Computed values

## Sr₃LaNb₃O₁₂ (R3, rhombohedral), V(Nb)⁰, μ_Nb at the Nb-rich limit
DFT-r2SCAN results
formation energy: 12.61 eV

## cubic perovskite strontium metasilicate, V(O)⁰, μ_O at the O-rich limit
DFT-HSE06 results
formation energy: 6.10 eV

## La₂FeGaO₆ (P2₁/c, monoclinic), V(O)⁰, μ_O at the O-rich limit
DFT-r2SCAN results
formation energy: 4.92 eV

## HgBeS₂ (I-42d, tetragonal), V(S)⁰, μ_S at the S-rich limit
DFT-r2SCAN results
formation energy: 1.93 eV

## BaSrTa₂O₇ (Immm, orthorhombic), V(O)⁰, μ_O at the O-rich limit
DFT-r2SCAN results
formation energy: 5.75 eV

## Co₃O₄ (cobaltosic oxide) (Fd-3m, cubic), V(O)⁰, μ_O at the O-rich limit
DFT-r2SCAN results
formation energy: 4.25 eV

## brownmillerite-type C2A, V(O)⁰, μ_O at the O-rich limit
r2SCAN+rVV10 results
formation energy: 6.42 eV

## MgAg (Pm-3m, cubic), V(Mg)⁰, μ_Mg at the Mg-rich limit
DFT (LDA) results
formation energy: 1.74 eV